Calculated properties

Q: What does r2SCAN meta-GGA give for Ag4Ga3 [No. 148]?
A: The minimum silver–gallium bond distance d_min is 2.64 Å and the dNN(Ag–Ag) is 2.81 Å.

Task: estimate the r2SCAN+U result for Tl2PbCu(NO2)6 [No. 69].
Answer: minimum nitrogen–oxygen bond distance d_min 1.24 Å, minimum copper–nitrogen bond distance d_min 2.05 Å, minimum lead–oxygen bond distance d_min 2.76 Å and minimum thallium–oxygen bond distance d_min 3.07 Å

Q: What does r2SCAN+rVV10 give for Rb3Sr2NpTe6 [C2/m]?
A: The minimum neptunium–tellurium bond distance d_min is 3.05 Å, the minimum strontium–tellurium bond distance d_min is 3.32 Å and the minimum rubidium–tellurium bond distance d_min is 3.59 Å.

Task: estimate the r2SCAN meta-GGA result for Ti3GaB4 [No. 47].
Answer: dNN(B–B) 1.74 Å, minimum gallium–boron bond distance d_min 2.31 Å and minimum titanium–boron bond distance d_min 2.31 Å